First-principles data

1. a free-standing (101) film of 8 cation layers cut from polar orthorhombic (Pca21) Hf0.5Zr0.5O2, polar axis c, Hf and Zr in alternate planes, with 3 × (O added as a peroxide) on each face per 37 Å² cell: r2SCAN+rVV10 (remark: not checked against measurements; the bare film is only metastable) change in ionization potential relative to the bare film (from the bulk VBM, averaged over both surfaces) 1.49 eV